{"formula": "SnWO5", "sg": "Pm, monoclinic", "case": "+1.6% biaxial strain in (001), no Poisson relaxation", "xc": "GGA-PBE", "remark": "doubtful", "average electron effective mass [m_0]": 0.57}
{"formula": "Ge5SnN8", "sg": "Pm, monoclinic", "xc": "GGA-PBEsol", "average electron effective mass [m_0]": 0.20}
{"formula": "M'-yttrium orthotantalate", "case": "-1% equibiaxial strain in (100)", "xc": "TPSS", "average electron effective mass [m_0]": 1.69}
{"formula": "CaBrCl", "sg": "P2/m", "case": "-2.4% biaxial strain in the (001) plane", "xc": "rSCAN", "average electron effective mass [m_0]": 0.69}
{"formula": "Mg5ZnS6", "sg": "C2/m", "case": "+2% uniaxial strain along [100], other dimensions held", "xc": "r²SCAN", "average electron effective mass [m_0]": 0.42}
{"formula": "Sc3YGaN5", "sg": "Cm, monoclinic", "xc": "GGA-PBE", "average electron effective mass [m_0]": 0.28}
{"formula": "Ga2AlP3", "sg": "P3m1, trigonal", "xc": "r²SCAN", "average electron effective mass [m_0]": 0.36}
{"formula": "hafnium zirconate (HfZrO4)", "sg": "P21, monoclinic", "case": "+1.6% equibiaxial strain in (100)", "xc": "GGA-PBE", "average electron effective mass [m_0]": 1.35}
{"formula": "Hf2TiS6", "sg": "P-3m1, trigonal", "case": "+1.6% equibiaxial strain in (0001)", "xc": "PBE+D3(BJ)", "remark": "doubtful: the gap is so narrow that the bands may be inverted", "average electron effective mass [m_0]": 1.05}
{"formula": "KTlAl2F8", "sg": "Cmmm, orthorhombic", "case": "-1% equibiaxial strain in (001)", "xc": "revPBE", "average electron effective mass [m_0]": 0.75}
{"formula": "InGa2Sb3", "sg": "I-4m2, tetragonal", "xc": "r2SCAN+D3(BJ)", "remark": "doubtful: the gap is so narrow that the bands may be inverted", "average electron effective mass [m_0]": 0.02}
{"formula": "zirconium oxide (ZrO2)", "sg": "Pca21, orthorhombic", "xc": "GGA-PBEsol", "remark": "doubtful", "average electron effective mass [m_0]": 1.92}
{"formula": "YSc2Al2N5", "sg": "Imm2, orthorhombic", "xc": "r2SCAN+rVV10+SOC", "average electron effective mass [m_0]": 0.34}
{"formula": "GaAlP2", "sg": "Cm, monoclinic", "xc": "r²SCAN", "remark": "doubtful", "average electron effective mass [m_0]": 0.35}
{"formula": "8H-carborundum", "sg": "P63mc, hexagonal", "case": "+1.6% biaxial strain in (0001), no Poisson relaxation", "xc": "GGA-PBE", "average electron effective mass [m_0]": 0.39, "experiment": "unstrained SiC (α, wurtzite, P63mc): electron mass = 0.6 m_e"}
{"formula": "AlBN2", "sg": "P-6m2, hexagonal", "case": "at a pressure of 4 GPa", "xc": "r²SCAN", "average electron effective mass [m_0]": 0.63}
{"formula": "ruthenium tetraoxide (RuO4)", "sg": "C2/c, monoclinic", "xc": "rev-vdW-DF2", "average electron effective mass [m_0]": 2.44}
{"formula": "H4InNF4", "sg": "I4/mcm", "xc": "PBE+D3(BJ)", "average electron effective mass [m_0]": 0.55}
{"formula": "Mg2SiCO6", "sg": "R32, rhombohedral", "xc": "GGA-PBE", "remark": "doubtful", "average electron effective mass [m_0]": 0.71}
{"formula": "Na2CuP", "sg": "Cmcm, orthorhombic", "xc": "BLYP+D3", "average electron effective mass [m_0]": 0.26}
{"formula": "KAgBr2", "sg": "P-3m1, trigonal", "xc": "LDA", "average electron effective mass [m_0]": 0.27}
{"formula": "HfTi3O8", "sg": "C222, orthorhombic", "case": "under uniaxial strain of +2.25% in the [100] direction", "xc": "GFN1-xTB (tight binding)", "remark": "doubtful", "average electron effective mass [m_0]": 1.23}
{"formula": "Ga7AlN8", "sg": "Cm, monoclinic", "xc": "LDA", "average electron effective mass [m_0]": 0.18}
{"formula": "NaBiZr2O6", "sg": "P4/mmm, tetragonal", "case": "lattice fixed to that of NaBiTi2O6", "xc": "GGA-PBEsol", "average electron effective mass [m_0]": 0.39}
{"formula": "BC2P", "sg": "P2221", "xc": "PW91", "average electron effective mass [m_0]": 0.41}
{"formula": "YGa4N5", "sg": "Immm, orthorhombic", "xc": "AM05", "average electron effective mass [m_0]": 0.38}
{"formula": "Cu2GaScO4", "sg": "P-3m1, trigonal", "xc": "GGA-PBEsol", "average electron effective mass [m_0]": 0.47}
{"formula": "Rb5Cl3Br2", "sg": "Immm", "xc": "GGA-PBE", "average electron effective mass [m_0]": 0.40}
{"formula": "Li4TiCO6", "sg": "C2", "case": "-1% biaxial strain in the (001) plane", "xc": "GGA-PBEsol", "remark": "doubtful", "average electron effective mass [m_0]": 5.95}
{"formula": "Ca3AsSb", "sg": "Pmm2", "case": "+1% biaxial strain in the (001) plane", "xc": "vdW-DF-cx", "remark": "doubtful", "average electron effective mass [m_0]": 0.29}
{"formula": "magnesium monoxide (MgO)", "xc": "GGA-PBE", "average electron effective mass [m_0]": 0.34}
{"formula": "ScBN2", "sg": "R3m, rhombohedral", "case": "lattice fixed to that of InBN2", "xc": "GGA-PBEsol", "average electron effective mass [m_0]": 1.48}